Simulation summary

the reaction Al(CH3CH(CH2)CH3)2Cl* → Al(CH3CH(CH2)CH3)2* + Cl* on Al/Cu-terminated η2-CuAl(001) (axes b < c < a) by optB88-vdW//rev-vdW-DF2 (remark: the same calculation in rev-vdW-DF2 missed its lab check) -> activation barrier relative to the adsorbed reactant 0.49 eV, transition-state level on the energy profile, with the gas-phase reactant as zero -1.64 eV
Si-doped wurtzite Zn₀.₆₇Mg₀.₃₃O with Si on 2.08% of cation sites and charge-compensating vacancies on 2.08% of cation sites, stress-free, one quasi-random Zn30Mg16SiO48 cell, uniform polarization reversal through the layered hexagonal structure by DFT (LDA) (remark: not checked against measurements) -> ferroelectric switching barrier 46.1 meV per formula unit, E_reversed − E_initial (dopants fixed in place) 1.1 meV per formula unit, half of the polarisation reversal 2P_s along the c-axis 84.3 μC/cm2
MoSi₂ (C11b), (103)[010] symmetric tilt GB, Al on Mo site, one solute atom per 0.99 nm² by DFT (r2SCAN) (remark: not checked against measurements) -> ΔE_seg for the lowest-energy segregation site, bulk MoSi₂ substitutional reference (negative = attractive) -0.52 eV
hexagonal La₂O₃ (P3̄m1), Ge(La)-N(O) pair, in its lowest form at each charge by DD-r2SCAN (remark: not checked against measurements) -> defect relaxation volume in charge state +3 at E_F = E_VBM 5.3 Å³, charge-state +3 relaxation volume, Fermi level pinned to the conduction band edge 6.7 Å³
amorphous In-Zn oxide (In:Zn = 1:5), O atom (neighbours Zn at 1.94 Å (which has 4 O), Zn at 1.94 Å (4 O), In at 2.06 Å (5 O)), defect-free, quenched sample 6, 1 eV broadening, energy scale calibrated to ZnO's measured peak by LAK with a full core hole on r2SCAN geometries (remark: not checked against measurements; a learned potential made the glass) -> σ_peak of the O K-edge absorption (single peak) 1.00 Mb
wurtzite AlN, S(N)-S(N) pair, charge -1, spin 1/2, about Cs symmetry, nucleus: S with 4 Al at 2.21 to 2.25 Å, part of the defect, 2.25 Å from the atom with the most spin by hybrid DFT (HSE06) -> ³³S NQCC 3.02 MHz, quadrupole asymmetry parameter 0.43, N↑ − N↓ in the atom's Voronoi cell 0.000 electrons
bare Cu2O(111), reaction ZnEt2 → ZnEt* + Et* (dissociative adsorption), 1.24 nm² cell by rev-vdW-DF2//r2SCAN+rVV10 (remark: not checked against measurements; includes a rearrangement of the surface; the reference surface relaxed to a lower form) -> E_ads before reaction (negative = bound) -1.49 eV
amorphous mixed oxide of indium, gallium and zinc in the atomic proportions 1:1:2, Zn atom (bonded to 4 O; 3.68 Å from the defect) at interstitial H (charge +1; as a hydroxyl; nearest metals Ga at 2.5 Å, In at 2.6 Å, In at 2.7 Å, Ga at 2.9 Å and Zn at 3.0 Å) by DFT (r2SCAN) (remark: not checked against measurements; a learned potential made the glass; without the cell's charged background, about 0.2 eV higher per unit of positive charge; with the core hole its sign may differ) -> initial-state ΔBE(Zn 1s) vs. the Zn mean in the defect-free film 0.07 eV, initial-state Zn 1s core-level binding energy shift relative to the same atom in the defect-free structure 0.20 eV
reaction Co(tmeda)Cl2* → CoCl2* + tmeda* on Co/Si-terminated CoSi(100) precovered with 6.4 Cl per nm², 1.56 nm² cell, tmeda: tetramethylethylenediamine by RPBE//rev-vdW-DF2 (remark: the barrier may be far too high, as the path may not begin at the reactant's lowest pose; only an estimate, as no saddle converged; the reactant is unbound in this method, so this means little) -> activation barrier relative to the adsorbed reactant 0.87 eV
(101̄4) MgCl₂, ligand transfer Cl* + Hacnac → acnac* + HCl (acnac = 4-iminopent-2-en-2-olate), which hands acnac to a top Mg atom (originally bonded to 5 Cl), 1.56 nm² cell by rev-vdW-DF2//r2SCAN+rVV10 (remark: not checked against measurements) -> reactant adsorption energy before reaction (negative means binding) -1.38 eV, reaction energy to the adsorbed products, referenced to the separated reactants, excluding desorption 0.18 eV, energy of the separated products relative to the separated reactants, in the most stable surface configuration found 0.10 eV
amorphous ZnSnO3, reaction Zn-O + H2O → Zn-OH + H-O of one molecule with one Zn-O bond, at one 2.06 Å bond picked as typical, with the attacked Zn bonded to 4 O, and the leaving O to 3 Zn and 1 Sn at angles of 86°, 109° and 118° to the bond, before the molecule comes by r2SCAN+rVV10 (remark: a learned potential made the glass) -> net Bader charge of the zinc atom under attack 1.30 e, net atomic charge of the leaving O from Bader analysis -1.29 e
TS geometry for migration of atomic carbon into W(100), 1.2 C atoms/nm², between its most stable site up to 2.15 Å deep and that 2.15 to 4.3 Å deep by rev-vdW-DF2 -> ν_⊥(C) (lower of two modes perpendicular to the path, fixed host) 692 1/cm, higher frequency of the two C modes orthogonal to the reaction coordinate in a rigid host 749 1/cm
TaSi₂ (P6₂22), point defect Ga(Si) by RPBE on r2SCAN geometries (remark: not checked against measurements) -> Ga impurity formation energy, referenced to bulk Ga and bulk Si 0.38 eV
Ni(EtCp)2 adsorbed on Ni/Si-terminated NiSi(111) precovered with 3.9 I per nm², 1.54 nm² cell by rev-vdW-DF2 (remark: this method missed its lab check on clean surfaces) -> ΔE_ads (negative for stable adsorption) -1.79 eV, adsorption energy penalty vs. the clean surface (positive = weaker binding) 0.36 eV
OH-terminated α-cristobalite SiO₂(101) bearing 4.9 single Si–OH groups per square nanometer, C atom (in a molecule with no bond to the surface; bonded to 3 H and C; one of 2 alike) of intact adsorbed SiH3(NEt2), coverage 0.61 per nm² by r2SCAN on r2SCAN+rVV10 geometries -> ground-state q_Bader(C) 0.00 e, atoms-in-molecules (AIM) charge on C with the core vacancy present and its charge counted -1.08 e, Bader electrons gained by the adsorbate upon core-hole creation (overestimates the charge transfer) 0.06, initial-state ΔBE(C 1s) range across like atoms (max − min) 0.09 eV
amorphous In-Ga-Zn oxide (In:Ga:Zn = 3:1:1), O atom (bonded to 3 In and 1 Zn; 3.44 Å from the defect) at interstitial H (charge +1; as a hydroxyl; nearest metals In at 2.5 Å, Ga at 2.6 Å, In at 2.7 Å, In at 2.7 Å and In at 2.7 Å) by HSE06 on r2SCAN geometries (remark: such values missed their lab check; a learned potential made the glass) -> ¹⁷O quadrupole coupling constant (C_Q) 2.02 MHz